Simulation summary

Q: What does DFT-HSE06 give for a pair made of La substituting for Hf and W substituting for Hf in m-HfO2 (charge 0, spin 1/2, about C1 symmetry, nucleus: O with 3 Hf at 2.09 to 2.39 Å, 1 W at 2.17 Å and 1 O at 2.32 Å, 2.17 Å from the atom with the most spin)?
A: The ¹⁷O A-tensor eigenvalue of smallest magnitude is 1.80 MHz, the intermediate-magnitude principal value of the ¹⁷O hyperfine tensor is 4.41 MHz, the oxygen-17 hyperfine interaction tensor eigenvalue farthest from zero is -6.63 MHz and the core-polarisation term of the isotropic ¹⁷O HFCC is 0.79 MHz.